Calculated properties

At the r²SCAN level, SbTa3 (P4/mmm) shows a nearest neighbours (Ta–Ta) of 2.90 Å and a nearest neighbours (Ta–Sb) of 2.93 Å.

According to r²SCAN, AgCu7 (Cmmm) has a states at the Fermi level of 0.28 per eV per atom.

At the r²SCAN level, AgBa2GaMg6 (R-3m) shows a quadrupole coupling size (Mg) of 9.17 MHz, a highest NQR line (Mg) of 2.74 MHz, a field gradient Vzz (Ag) of -3.70 ×10²¹ V/m², a field gradient's asymmetry (Ag) of 0.00, a field gradient Vzz (Ga) of -0.34 ×10²¹ V/m² and a field gradient's asymmetry (Ga) of 0.00.

At the r²SCAN level, FeMoNb6 (I4/mmm) shows a nearest neighbours (Nb–Fe) of 2.76 Å, a nearest neighbours (Nb–Mo) of 2.76 Å and a nearest neighbours (Nb–Nb) of 2.83 Å.